Calculated properties

With PBEsol, we obtain for the (100) surface of InGaNSb in Pmn21 (7.6 Å film) an E_vac − E_VBM of 4.9 eV.